formula	space group	method	result
RbSrScF6	Imma	r2SCAN + SOC	valence spin splitting 0.00 meV; valence spin splitting coefficient α 0.00 eV Å; conduction spin splitting 0.00 meV; conduction spin splitting coefficient α 0.00 eV Å
CsFe2Br8	C2/m	HSE06	sizes of the largest moments within atomic spheres (Fe) 3.87 μB; sizes of the largest moments within atomic spheres (Br) 0.15 μB
strontium magnesium rhodium boride SrMg$_2$Rh$_2$B	P4/mmm	r²SCAN	nearest neighbours (Rh–B) 2.11 Å; nearest neighbours (Mg–Rh) 2.61 Å; nearest neighbours (Sr–B) 3.15 Å
Ag3Au8Al2	P2/m	r²SCAN	resistivity times mean free path along worst axis 15.6 ×10⁻¹⁶ Ω m²